Task: estimate the r2SCAN on HSE06 geometries result for F at an interstitial site neighboring O at an interstitial site (Fᵢ–Oᵢ) in Si (charge 0, spin 1/2, about Cs symmetry, nucleus: O with 2 Si at 1.61 to 1.65 Å, part of the defect, 3.42 Å from the atom with the most spin) (remark: this charge is never the stable one; in a test radical the isotropic part was over 25% off the all-electron value).
Answer: isotropic ¹⁷O hyperfine coupling a -3.04 MHz and axial ¹⁷O hyperfine coupling b (A∥ = a + 2b) -0.46 MHz

Task: estimate the transition-state theory on r2SCAN+rVV10 result for the reaction Ru(PhEt)(Et-chd) → Ru(PhEt)* + Et-chd* (Ru(PhEt)(Et-chd) = (1-ethyl-1,4-cyclohexadiene)(ethylbenzene)ruthenium) at a full inhibitor layer of bis(dimethylamino)dimethylsilane (bound by SiMe2(NMe2)2 → SiC6H17N2* + ½ H2; 1.9 per nm²) on bare Ru(0001) (1.57 nm² cell, gas at 10 Pa) (remark: not checked against measurements; a higher saddle may lie on the way; from a constrained structure, not a true saddle; the inhibitors move aside, over an unknown barrier; with estimated vibrations).
Answer: log10 of the prefactor of the reaction from the adsorbed state in s⁻¹ (250 °C) 15.0 and log10 of the rate constant of the reaction from the adsorbed state in s⁻¹ (250 °C) -16.9